DFT results

Cs2AgAlI6 in P4/mmm by PET-OMAD-S (machine-learned potential) → minimum optical phonon frequency ω$_{min}$ at the Γ point (imaginary modes negative) -141.2 cm-1
N$_3$Sc$_2$Y in I4/mmm, no. 139 by SevenNet-l3i5 (machine-learned potential) → formation energy per atom -1.81 eV atom⁻¹
HfO$_8$Ti$_2$Zr in C222, no. 21, (100) plane strained biaxially by -2% by DFT (r2SCAN) → energy relative to the unstrained structure 7.016 meV atom⁻¹, average in-plane stress (tensile positive) -4.261 GPa
Y3GaN4 in Cmmm by AM05 → calculated direct gap E$_g$,dir 0.529 eV